Calculated properties

WC run on Ni₂Se₄Zn (space group #141), neutral native Zn interstitial (Znᵢ), 28-atom cell, from the pure elements (remark: doubtful: it includes the strain energy of another functional's geometry) finished: formation energy E_f = -0.01 eV
DFT-HSE06 run on Zr5N5O2 (space group C2/m), neutral Zr vacancy (next to 5 N and 1 O), 36-atom cell, from the pure elements (remark: doubtful: it includes the strain energy of another functional's geometry) finished: formation energy E_f = 6.91 eV
DFT-PBEsol run on La₂ScZn (space group #99), neutral Zn monovacancy (V_Zn), 32-atom cell, from the pure elements finished: formation energy E_f = 1.43 eV
DFT-HSE06 run on NbMoCr4 (space group F-43m), neutral Mo-on-Cr antisite, 24-atom cell, from the pure elements (remark: doubtful: it includes the strain energy of another functional's geometry) finished: formation energy E_f = -0.76 eV